- pristine TiN(100), surface Ti atom (bonded to 5 N, and to C of the adsorbate; 0.1 Å below the adsorbate-free surface's top heavy atom) beside intact adsorbed GaEt3, surface coverage 0.86 nm⁻²: r2SCAN ΔSCF on r2SCAN+rVV10 geometries (remark: its lab check passed, but had no case like this) Ti 2p3/2 chemical shift referenced to the substrate's own Ti 2p3/2 line 0.07 eV, initial-state component of the Ti 2p3/2 binding energy shift with respect to the substrate line 0.17 eV, final-state (screening) contribution to the Ti 2p3/2 binding energy shift from the substrate line -0.10 eV